First-principles data

crystal, symmetry, system, theory, remark, result
amorphous Ga-Zn-O with Ga:Zn = 1:1, -, "O atom (neighbours Ga at 1.84 Å (which has 4 O), Zn at 1.99 Å (5 O), Zn at 2.05 Å (4 O), Zn at 2.11 Å (4 O)), defect-free, melt-quenched sample 7, broadened by 1 eV, energy scale aligned to the experimental peak of ZnO", r²SCAN with a full core hole, such values missed their lab check; a learned potential made the glass, onset of the O K-edge absorption (where the cross-section reaches 0.25 Mb) 532.40 eV; centroid of the O K-edge absorption (over 528 to 548 eV) 538.74 eV; peak energy of the O K-edge absorption (1st of 3 peaks) 535.5 eV; peak energy of the O K-edge absorption (2nd of 3 peaks) 542.1 eV; peak energy of the O K-edge absorption (3rd of 3 peaks) 546.2 eV
"Mg,Nb-codoped polar orthorhombic Hf0.5Zr0.5O2 (Pca2₁) with 6.25% Mg and 12.5% Nb on the cation sites", -, "relaxed lattice parameters and positions (zero stress), one Hf13Zr13Nb4Mg2O64 SQS, no configurational averaging", HSE06, not checked against measurements, mean optical permittivity 4.63
C on O's site with added H near the interface of amorphous Al2O3 on amorphous In3GaZn2O8, -, 0.3 Å into the amorphous Al2O3 from interface 1, TASK, one site in one model; shallow levels aren't counted; the passivant doesn't stay bonded at the defect; includes a wider rearrangement of the stack; its depth differs with its charge, stable charge with the Fermi level at the VBM of amorphous In3GaZn2O8 7 e; stable charge with the Fermi level at the CBM of amorphous In3GaZn2O8 3 e
quartz (SiO2), P3221, "Ga–Cu complex (Ga(Si)–Cu(i)), charge +1, spin 1/2, about C1 symmetry, nucleus: Cu with 4 O at 1.85 to 2.37 Å, part of the defect and with the most spin", PBEsol on HSE06 geometries, not checked against measurements, quadrupole coupling eQVzz/h of ⁶³Cu 52.3 MHz
TiSi2O6 (amorphous), -, "one N2 molecule, most favorable site in one cell, center to nearest glass atom 3.13 Å before insertion, shortest contact after insertion 3.10 Å for N–O", PBE0-D3(BJ) on r²SCAN+rVV10 geometries, not checked against measurements; a learned potential made the glass, "solution energy (from the free gas, negative if bound) -0.31 eV"
Ru(10-11) with subsurface interstitial B, -, "1.5 B/nm², most stable site at a depth of 2.15–4.3 Å", rev-vdW-DF2, -, largest displacement of a host atom 0.18 Å; strain energy of the host lattice 0.91 eV
interstitial H near the amorphous Al2O3/β-Ga2O3(-201) interface, -, "d = 4.7 Å from interface 1 into a-Al2O3, bonding: 1 O (q = +1), 2 Al (q = -1)", r2SCAN, one site in one model; its depth differs with its charge; the same calculation in HSE06 missed its lab check, effective correlation energy U (charge 0) -3.06 eV
C-type Y2O3, -, "Ge–N complex (Ge(Y)–N(O)), charge -1, spin 1/2, on the Y site with 6 O at a mean 2.28 Å, about C1 symmetry, nucleus: Y with 5 O at 2.24 to 2.35 Å and 1 N at 2.30 Å, 3.64 Å from the atom with the most spin", r²SCAN on HSE06 geometries, this charge is never the stable one; the isotropic part lacks core polarization, isotropic ⁸⁹Y hyperfine coupling a -15.7 MHz; axial ⁸⁹Y hyperfine coupling b (A∥ = a + 2b) -1.06 MHz
bare 4H-SiC(11-20), -, "etch step Br2(g) → Br (on 1 C and 1 Si) + Br (on 1 Si) (Br2 breaking its Br-Br bond), 1.07 nm² cell", RPBE//r²SCAN+rVV10, not checked against measurements, "adsorption energy before reaction (negative if bound) -0.70 eV; reaction energy (from the separated reactants to the product) -1.17 eV; energy of the same dissociation (from the separated reactants to its lowest product found, which may be bonded otherwise than in the equation) -2.16 eV"
SiH(OSiH3)2-SiH3 cluster model of Si native oxide with its Si-Si bond oxidized by H2O2 and HCl in aqueous solution, -, one-step oxidation by 1 molar preassociated etchant with 3 added explicit waters, ωB97M-V/C-PCM//B3LYP-D4, this method missed its lab check, "Gibbs energy of the reactant complex relative to the separated reactants (25 °C) 43.6 kJ/mol; Gibbs energy of the transition state relative to the separated reactants (2 Si-O bonds form, Si-Si breaks, O-O breaks and 3 H transfers, 25 °C) 121.4 kJ/mol; Gibbs energy of the product complex relative to the separated reactants (25 °C) -526.8 kJ/mol"
gas-phase ligand exchange Ir(EtCp)(cod) + AlH3 → IrH(cod) + AlH2(EtCp), -, "cod: 1,5-cyclooctadiene", ωB97M-V//ωB97X-D3(BJ), -, Eckart tunneling factor at the highest transition state (100 °C) 1; Eckart tunneling factor at the highest transition state (200 °C) 1; Eckart tunneling factor at the highest transition state (300 °C) 1; Eckart tunneling factor at the highest transition state (400 °C) 1
amorphous In-Ga oxide (In:Ga = 1:5), -, "In atom (bonded to 5 O; 3.52 Å from the defect) at an O vacancy with one H 4.1 Å away (charge +1; as H on metal; the missing O was bonded to 3 Ga; the metals nearest to the vacant site are Ga at 2.2 Å, Ga at 2.6 Å, Ga at 2.9 Å, Ga at 3.1 Å and Ga at 3.1 Å)", LAK on r²SCAN geometries, "such values missed their lab check, which had only other elements; a learned potential made the glass", quadrupole coupling C_Q of ¹¹⁵In 87 MHz
rutile TiO2, -, "vacancy–H complex (V(Ti)–H(i)), charge -3, Cs symmetry, local vibrational mode: the highest of 2, mainly a stretch of O-H", r2SCAN, the perfect host has unstable modes in r2SCAN, share of the mode's kinetic energy (on the defect's H) 0.94; share of the mode's kinetic energy (on an O 0.97 Å from the defect's H) 0.06; angle of the motion from the c axis (for the defect's H) 23 degrees
amorphous Ga-Zn-O with Ga:Zn = 2:1, -, "Ga atom (bonded to 4 O; 3.89 Å from the defect) at interstitial H (charge -1; as H on metal; nearest metals Ga at 1.6 Å, Zn at 2.1 Å, Ga at 2.3 Å, Ga at 2.9 Å and Ga at 3.1 Å)", LAK on r²SCAN geometries, such values missed their lab check; a learned potential made the glass; usually not the lowest form at this charge; includes a lasting rearrangement of the glass, quadrupole coupling C_Q of ⁷¹Ga 9.3 MHz
hydroxylated (-111) surface of monoclinic HfO2 with 2.3 terminal OH/nm² and 2.3 bridging OH/nm², -, "band of the torsion of OH bonded to Hf (mixed with the bend of OH bonded to Hf; motion of the slab's own bonds; one mode per cell) at the reacting site after the step O-H* + O-Hf(OH)3* → (O)2Hf(OH)2* + H2O (earlier: HfCl4 binds at O-H and loses Cl as HCl, then H2O replaces the grafted group's Cl with OH, releasing HCl (three times)), cell area 1.3 nm²", r²SCAN+rVV10, "such values missed their lab check in r2SCAN+rVV10; the product may have lower forms; less sure, as it couples to atoms that were held", harmonic wavenumber 305 cm-1
ZnSe, -, "Li–Li complex (Li(Zn)–Li(Zn)), charge 0, Cs symmetry, local vibrational mode: the 2nd highest of 4", r2SCAN, -, isotope shift of the harmonic wavenumber (⁶Li in place of ⁷Li at both of the defect's Li) 32.2 cm-1
[Au(C2H7NO)(OH)] species in an aqueous medium, -, "linear, singlet, ligand bound by 1 amine N, protonated at alcohol O; ligand, in any protonation state: ethanolamine", B3LYP-D4/C-PCM with no outer waters, -, O-H bond length of the most positive H 0.969 Å; zero-point energy 297.1 kJ/mol; coordination number of Au 2
elementary step MoOCl4* → MoCl4* + O* on CO-covered Mo(110) with 10.7 preadsorbed CO per nm², -, surface cell area 1.12 nm², rev-vdW-DF2, "this method missed its lab check on clean surfaces' barriers; the layer rearranges into a higher form than its reference, and a lower one may exist; only an estimate, as no saddle converged; it binds differently on the clean surface", "energy of the transition state less that on the clean surface, both relative to the gas 5.64 eV"
outward diffusion of N at the stepped Ir(211) surface, -, "the most weakly bound atom of an adsorbed layer of 9.6 N atoms/nm² (7 per cell), with the others left on the surface, from its most stable site 2.15 to 4.3 Å deep to that up to 2.15 Å deep", RPBE + harmonic transition-state theory on rescaled rev-vdW-DF2 geometries and vibrations, not checked against measurements, log10 of the rate constant in s⁻¹ (200 °C) -0.6; log10 of the rate constant in s⁻¹ (300 °C) 1.8; log10 of the rate constant in s⁻¹ (400 °C) 3.5
"amorphous mixed oxide of indium, gallium and zinc in the atomic proportions 2:1:3", -, "O atom (bonded to 3 In and 1 Ga; 3.41 Å from the defect) at an O vacancy (charge +2; the missing O was bonded to 2 In and 1 Zn; nearest metals Zn at 2.4 Å, Zn at 2.6 Å, In at 2.7 Å, In at 3.0 Å and In at 3.1 Å)", r2SCAN, "not checked against measurements; a learned potential made the glass; without the cell's charged background, about 0.2 eV higher per unit of positive charge; with the core hole its sign may differ", initial-state O 1s binding-energy shift (relative to its element's mean in the defect-free film) 0.12 eV; initial-state O 1s binding-energy shift (relative to the same atom without the defect) -0.02 eV
β-Si3N4, -, "P substitutional on Si (P(Si)), -3 charge state, P relaxes to an interstitial-like position next to the vacated site", PBEsol, -, distance from P to N (the nearest N among the neighbors of P and of its starting site) 1.79 Å; stretching force constant between P and N (the nearest N among the neighbors of P and of its starting site) 10.7 eV/Å²; distance from P to N (the 2nd nearest N among the neighbors of P and of its starting site) 1.80 Å; stretching force constant between P and N (the 2nd nearest N among the neighbors of P and of its starting site) 12.6 eV/Å²; distance from P to Si (the nearest Si among the neighbors of P and of its starting site) 2.25 Å; stretching force constant between P and Si (the nearest Si among the neighbors of P and of its starting site) 7.4 eV/Å²
Zn_i in amorphous GeO2, -, "defect charge +2, energetically preferred site of each cell, arithmetic mean over cells", r2SCAN, this method missed its lab check; a learned potential made the glass, distance from Zn to its nearest atom 1.96 Å
GaAs, F-43m, "interstitial Be at the Ga core of the 30° Shockley partial, Burgers vector 1/6⟨112⟩, line along ⟨110⟩, glide plane (111), core structure: glide set, with its core atoms paired along the line, one defect per 16.0 Å of line", r2SCAN, "this method missed its lab check in Si; the core shifts or is rebuilt, so it depends on the defects' spacing", "binding energy to the dislocation (positive if they attract, charge 0) 1.34 eV"
RhSi, Pnma, "P trapped at a vacancy of Si, P with 6 Rh and 2 Si neighbors", r2SCAN, "rough, from a coarse k-mesh", relaxation volume -0.1 Å³